Q: What does PBEsol give for FeCo2Ni2 (R3m)?
A: The heat of formation is 0.0 eV atom⁻¹.

Q: What does PBEsol give for hexagonal vanadium zinc nitride V3ZnN2 (P63/mmc)?
A: The V/N is 10 Å^3/atom.

Q: What does r2SCAN give for Ti3RuCoCu (I4/mmm) (+0.75% biaxial strain in the (001) plane)?
A: The average DOS within approximately ±0.4 eV of the Fermi level is 0.757 states/eV per atom, the spin polarisation of the electronic states near the Fermi level is 20.35 %, the largest atomic spin magnetic moment is 1.452 μB, the E_strained − E_unstrained is 0.943 meV atom⁻¹ and the average in-plane stress (tensile positive) is 1.545 GPa.

Task: estimate the HISS result for rhombohedral LaYSbP (R3m).
Answer: lowest zone-center optical phonon frequency (negative if imaginary) 103.2 1/cm

Q: What does MACE-MPA-0 (machine-learned potential) give for tetragonal VNi5Cu2 intermetallic (I4/mmm) (+2.4% biaxial strain in the (001) plane, other dimensions held)?
A: The E_strained − E_unstrained is 15.76 meV atom⁻¹ and the average in-plane stress (tensile positive) is 8.779 GPa.

Task: estimate the DD-RSH-CAM result for SO3 (P21/c) (+3% biaxial strain in the (001) plane).
Answer: computed lowest direct bandgap 10.76 eV and median energy of optical transitions 16.82 eV

Task: estimate the HSE06 result for thoreaulite (Ta2SnO6) (at 10 GPa).
Answer: longest Ta–X distance (X = first-shell neighbor) 2.103 Å and dilatation ΔV/V -7.289 %

Task: estimate the TASK result for NiPt3O8 (P-3m1) (remark: doubtful).
Answer: conduction-band effective mass 2.32 m₀

Q: What does HSE06 give for tetragonal titanium iron nitride TiFeN (P4/nmm)?
A: The K0 is 214 GPa.

Task: estimate the PBEsol result for tetragonal ScRhGeAl4 (P4/mmm) (remark: without LO-TO splitting).
Answer: top zone-centre optical mode 367 1/cm

Q: What does r2SCAN give for trigonal bismuth vanadium fluoride BiV2F9 (P321)?
A: The largest atomic spin magnetic moment is 1.867 μB.

Task: estimate the AM05 result for HfWO5 (C2/m).
Answer: directionally averaged hole effective mass (harmonic mean) 2.200 m₀

Q: What does MACE-MPA-0 (machine-learned potential) give for Fe4Ni5 (I4/mmm)?
A: The V/N is 11 Å^3/atom.

Task: estimate the PET-MAD-S 1.6 (machine-learned potential) result for tetragonal LiAg2SbSe4 (I-4) (remark: without LO-TO splitting).
Answer: top zone-centre optical mode 349 1/cm

Task: estimate the SOGGA result for tetragonal Pt8Cu intermetallic (I4/mmm).
Answer: average DOS within approximately ±0.2 eV of the Fermi level 1.277 states/eV per atom

Task: estimate the r²SCAN+D3(BJ)-ATM result for C10H8P3O6V (C2).
Answer: V/N 12 Å^3/atom